{"compound": "TaAl₃ (tantalum trialuminide)", "space_group": "I4/mmm", "system": "D022 structure, shear on the (001) plane in the [110] direction, remaining stresses relaxed to zero", "method": "PBEsol", "remark": "the same calculation in r2SCAN missed its lab check; in r2SCAN an instability sets in before the peak", "theoretical strength in shear τ_th (first local maximum of the Cauchy stress) [GPa]": 16.6}